Computed values

Within DFT (PBEsol), the (11-20) surface plane of NbP (P-6m2) (6.7 Å thick) is found to have an E_vac − E_F of 3.97 eV.
The (110) surface of TaTiAl8 (P2/m) (5.1 Å film) was studied in DFT (PBE), where its E_vac − E_F equals 4.27 eV.
Within DFT (PBEsol), the (010) surface of Ni2Ge (Pnma) (7.6 Å film) is found to have an E_vac − E_F of 4.89 eV.
Within DFT (PBEsol), the (010) surface plane of TiTaSi4 (Amm2) (7.1 Å thick) is found to have an E_vac − E_F of 4.70 eV.
Within DFT (LDA), the (010) surface plane of NiAsP (Pca21) (5.6 Å thick) is found to have an E_vac − E_F of 4.68 eV.
Measurements on In (tetragonal, I4/mmm) find a work function of 4.12 eV. The (10-10) surface plane of In (P63/mmc) (14.5 Å thick) was studied in revPBE+D3(BJ), where its E_vac − E_F equals 3.75 eV.
A thin film exposing the (010) face of IrPt (t ≈ 8 Å, outermost Ir atoms replaced with Co) was studied in DFT (r2SCAN), where its E_vac − E_F equals 4.96 eV.
The (110) surface plane of PtAu (P4/mmm) (10.1 Å thick) was studied in DFT (PBE), where its E_vac − E_F equals 5.55 eV.